DFT results

cubic cesium hexachloroprotactinate(IV) (Fm-3m) was studied in r2SCAN+rVV10, where its site-resolved magnetic moment (Pa) equals 0.92 Bohr magnetons. Within r2SCAN+rVV10, monoclinic chromium vanadium selenide (CrVSe4) (P2/m) is found to have a site-resolved magnetic moment (Cr) of 2.68 Bohr magnetons and a site-resolved magnetic moment (V) of 1.10 Bohr magnetons. Within r²SCAN, orthorhombic silver vanadium fluoride (Ag3VF8) (C222) is found to have a site-resolved magnetic moment (V) of 0.27 Bohr magnetons. Within r2SCAN+U, CaV(BO3)2 (P-1) is found to have a site-resolved magnetic moment (V) of 0.82 Bohr magnetons. Within r²SCAN, TaFe2Ru (P4mm) is found to have a site-resolved magnetic moment (Ta) of -0.29 Bohr magnetons and a site-resolved magnetic moment (Ru) of 0.40 Bohr magnetons. Within r2SCAN+rVV10, trigonal Cm2CCl2 (P-3m1) is found to have a Cm local moment mCm of 6.59 Bohr magnetons and a site-resolved magnetic moment (C) of -0.23 Bohr magnetons. Within r²SCAN, monoclinic radium rhenium fluoride (Ra2ReF8) (C2/m) is found to have a site-resolved magnetic moment (Re) of 1.46 Bohr magnetons. Within r²SCAN, orthorhombic MgNiPt2 intermetallic (Cmmm) is found to have a site-resolved magnetic moment (Ni) of 0.88 Bohr magnetons and a site-resolved magnetic moment (Pt) of 0.16 Bohr magnetons. Within r²SCAN, tetragonal BaCoZnGa2 intermetallic (P4/mmm) is found to have a site-resolved magnetic moment (Ba) of 0.08 Bohr magnetons and a site-resolved magnetic moment (Co) of 0.70 Bohr magnetons. Y5PtBi2 (Pnma) was studied in r2SCAN+rVV10, where its site-resolved magnetic moment (Pt) equals 0.03 Bohr magnetons. Within r²SCAN, orthorhombic Sr12MgAu5 intermetallic (Immm) is found to have a site-resolved magnetic moment (Mg) of 0.13 Bohr magnetons. FeNi5Al4 (P4/mmm) was studied in r²SCAN, where its site-resolved magnetic moment (Fe) equals 3.16 Bohr magnetons. Within r2SCAN+rVV10, rhombohedral titanium telluride (Ti2Te3) (R-3c) is found to have a site-resolved magnetic moment (Ti) of 0.95 Bohr magnetons and a site-resolved magnetic moment (Te) of -0.10 Bohr magnetons. Within r2SCAN+rVV10, rhombohedral rubidium uranium zirconium sulfide (Rb3U3ZrS8) (R-3m) is found to have a site-resolved magnetic moment (U) of 2.41 Bohr magnetons and a site-resolved magnetic moment (Zr) of 0.24 Bohr magnetons. monoclinic Rb3ZrSb2Te6 (C2/m) was studied in r2SCAN+rVV10, where its site-resolved magnetic moment (Zr) equals 0.52 Bohr magnetons and its site-resolved magnetic moment (Sb) equals 0.09 Bohr magnetons. monoclinic rubidium lithium titanium bromide (Rb2LiTiBr6) (C2/m) was studied in r2SCAN+U+rVV10, where its site-resolved magnetic moment (Ti) equals 0.88 Bohr magnetons.